At the DFT-r2SCAN level, Sm2MoMn3Si4 in P-4m2 shows an average volume per atom of 17.6 Å3/atom.